Computed values

| Formula | Case | Theory | Result |
|---|---|---|---|
| gaseous OsI4 | name: osmium tetraiodide | ωB97X-D3(BJ) | Os(center)–I(ligand) distance 2.484 Å; narrowest I–Os–I angle 109 deg; maximum I-Os-I angle 110 deg |
| gaseous OsI2⁻ | quartet, anion of: osmium diiodide | ωB97X-D3(BJ) | Os(center)–I(ligand) distance 2.572 Å; I-Os-I bond angle 180 deg |
| gaseous OsI⁺ | quintet, cation of: osmium monoiodide | ωB97X-D3(BJ) | d(Os–I) 2.404 Å |